At the PBEsol level, Pd(Al) in CsCl-type IrAl (1 in 16) shows a substitution energy of 2.22 eV.